Computed values

Os-Al compound OsAl₂ (space group I4/mmm) | DFT-r2SCAN | lattice constant a: 3.156 Å | lattice constant c: 8.303 Å | density: 9.806 g/cm³ | mean distance to the nearest neighbour: 2.603 Å | shortest distance between two atoms: 2.603 Å [measured: a = 3.162, c = 8.302 Å (MoSi2 type)]
hafnium titanium molybdenum nitride (Hf₂TiMoN₂) (space group Amm2), B incorporated on the N sublattice (next to 4 Hf, 1 Mo and 1 Ti), 1/8 substitution | DFT-r2SCAN | lattice constant a: 3.188 Å | lattice constant b: 7.526 Å | lattice constant c: 6.971 Å | mean distance from the doped site to its 6 nearest neighbours: 2.238 Å | change in volume per atom: 1.617 %
vanadium gallium carbide (V₃GaC₂) (space group P6₃/mmc), Sn incorporated on the Ga sublattice, 1/8 substitution | DFT-r2SCAN | lattice constant a: 2.926 Å | lattice constant c: 17.70 Å | mean distance from the doped site to its 12 nearest neighbours: 2.842 Å | change in volume per atom: 1.019 %
potassium gallium hydride (K₃GaH₆) (space group Fm3̄m) | DFT-HSE06 | lattice constant a: 8.546 Å | density: 2.055 g/cm³ | mean distance to the nearest neighbour: 2.104 Å | mean distance from K to its 6 nearest neighbours: 2.859 Å